Computed values

PET-OMat-S (machine-learned potential) gives Fe₂S₃N [C2/m] (C2/m atomic arrangement with 50% mixed pairs) a Voigt–Reuss–Hill shear modulus of 130.7 GPa, a VRH Young's modulus of 315.6 GPa, an ω_max(Γ) of the simulation cell of 561.9 cm-1, an E − E(Pm ordering) of -19.65 meV/atom, a Poisson's ratio from the Hill-averaged bulk and shear moduli of 0.207 and a polycrystalline longitudinal elastic wave velocity v_l of 8.322 km/s.
MACE-MPA-0 (machine-learned potential) predicts that CdHfSi₂O₇ [C2] has a Voigt–Reuss–Hill shear modulus of 55.55 GPa, a VRH Young's modulus of 147.6 GPa, a Poisson's ratio from the Hill-averaged bulk and shear moduli of 0.328, a polycrystalline longitudinal elastic wave velocity v_l of 6.288 km/s, a v_t (polycrystal) of 3.179 km/s and an elastic Debye temperature θ_D of 455.9 K.
PET-OMat-S (machine-learned potential) predicts that YPdSn2 [P4/nmm] has a Voigt–Reuss–Hill shear modulus of 31.51 GPa, a VRH Young's modulus of 80.78 GPa, an elastic tensor component C11 of 101.3 GPa, an elastic tensor component C12 of 44.50 GPa, an elastic tensor component C13 of 37.68 GPa and an elastic tensor component C33 of 112.9 GPa.
PET-MAD-S 1.6 (machine-learned potential) gives ordered Mg₀.₆Hg₀.₄S [I4̄m2] a Voigt–Reuss–Hill shear modulus of 17.71 GPa, a VRH Young's modulus of 48.11 GPa, an elastic tensor component C11 of 85.24 GPa, an elastic tensor component C12 of 34.49 GPa, an elastic tensor component C13 of 50.58 GPa and an elastic tensor component C33 of 68.22 GPa.
PET-MAD-S 1.6+D3(BJ) (machine-learned potential) predicts that Cu₈SF₆ [R3̄] (remark: doubtful: it relaxed to a cell whose proportions differ from the given one's by over 8%) has a Voigt–Reuss–Hill shear modulus of 10.85 GPa, a VRH Young's modulus of 30.53 GPa, an elastic tensor component C11 of 71.53 GPa, an elastic tensor component C12 of 42.83 GPa, an elastic tensor component C13 of 47.61 GPa and an elastic tensor component C33 of 73.37 GPa.
PET-OMAD-S (machine-learned potential) predicts that Cd₆Be₂Se₅Te₃ [P3m1] has a Voigt–Reuss–Hill shear modulus of 15.49 GPa, a VRH Young's modulus of 42.06 GPa, an elastic tensor component C11 of 63.74 GPa, an elastic tensor component C12 of 39.28 GPa, an elastic tensor component C13 of 36.31 GPa and an elastic tensor component C33 of 100.7 GPa.
PET-OMat-S (machine-learned potential) gives RuCo₂Ni [Cm] a Voigt–Reuss–Hill shear modulus of 102.9 GPa, a VRH Young's modulus of 257.1 GPa, a Poisson's ratio from the Hill-averaged bulk and shear moduli of 0.249, a polycrystalline longitudinal elastic wave velocity v_l of 5.573 km/s, a v_t (polycrystal) of 3.221 km/s and an elastic Debye temperature θ_D of 470.0 K.
PET-OMat-S (machine-learned potential) predicts that RbCd₄P₂As [R3̄m] has a Voigt–Reuss–Hill shear modulus of 20.72 GPa, a VRH Young's modulus of 52.10 GPa, an elastic tensor component C11 of 76.98 GPa, an elastic tensor component C12 of 25.49 GPa, an elastic tensor component C13 of 20.01 GPa and an elastic tensor component C33 of 47.35 GPa.
r²SCAN predicts that Ba3CaO4 [Cmmm] has a Voigt–Reuss–Hill shear modulus of 41.04 GPa, a VRH Young's modulus of 105.5 GPa, a Poisson's ratio from the Hill-averaged bulk and shear moduli of 0.285, a polycrystalline longitudinal elastic wave velocity v_l of 4.978 km/s and a v_t (polycrystal) of 2.729 km/s.
PET-OMat-S (machine-learned potential) gives TiTaCo₄Ir₂ [Pmm2] a Voigt–Reuss–Hill shear modulus of 128.8 GPa, a VRH Young's modulus of 324.7 GPa, a Poisson's ratio from the Hill-averaged bulk and shear moduli of 0.261, a polycrystalline longitudinal elastic wave velocity v_l of 5.396 km/s, a v_t (polycrystal) of 3.070 km/s and an elastic Debye temperature θ_D of 433.2 K.
PET-OMAD-S (machine-learned potential) gives Al₇AsSb₆ [I4̄m2] a Voigt–Reuss–Hill shear modulus of 29.82 GPa, a VRH Young's modulus of 75.31 GPa, an elastic tensor component C11 of 98.18 GPa, an elastic tensor component C12 of 21.32 GPa, an elastic tensor component C13 of 39.61 GPa and an elastic tensor component C33 of 78.19 GPa.
PET-MAD-S 1.6 (machine-learned potential) gives Na₃PSe₄ [Pmn2₁] (in the Ag₃PSe₄ lattice) a Voigt–Reuss–Hill shear modulus of 7.62 GPa, a VRH Young's modulus of 20.75 GPa, a Poisson's ratio from the Hill-averaged bulk and shear moduli of 0.363, a polycrystalline longitudinal elastic wave velocity v_l of 3.156 km/s, a v_t (polycrystal) of 1.465 km/s and an elastic Debye temperature θ_D of 169.5 K.
SevenNet-0 (machine-learned potential) predicts that Ta₂W₅ [C2/m] has a Voigt–Reuss–Hill shear modulus of 51.78 GPa, a VRH Young's modulus of 146.7 GPa, a Poisson's ratio from the Hill-averaged bulk and shear moduli of 0.417, a polycrystalline longitudinal elastic wave velocity v_l of 4.468 km/s, a v_t (polycrystal) of 1.687 km/s and an elastic Debye temperature θ_D of 222.9 K.
PET-OMAD-S (machine-learned potential) gives GaAl₅P₅As [P3m1] a Voigt–Reuss–Hill shear modulus of 42.32 GPa, a VRH Young's modulus of 107.8 GPa, an elastic tensor component C11 of 144.1 GPa, an elastic tensor component C12 of 51.64 GPa, an elastic tensor component C13 of 42.49 GPa and an elastic tensor component C33 of 153.4 GPa.
SevenNet-l3i5 (machine-learned potential) gives NbCrSi₃C₅ [P3m1] a Voigt–Reuss–Hill shear modulus of 71.16 GPa, a VRH Young's modulus of 188.4 GPa, an elastic tensor component C11 of 302.8 GPa, an elastic tensor component C12 of 114.7 GPa, an elastic tensor component C13 of 117.0 GPa and an elastic tensor component C33 of 303.0 GPa.
MACE-MPA-0 (machine-learned potential) gives Ta6V6PdPt3 [R3] a Voigt–Reuss–Hill shear modulus of 92.74 GPa, a VRH Young's modulus of 245.3 GPa, an elastic tensor component C11 of 352.7 GPa, an elastic tensor component C12 of 164.8 GPa, an elastic tensor component C13 of 175.0 GPa and an elastic tensor component C33 of 337.6 GPa.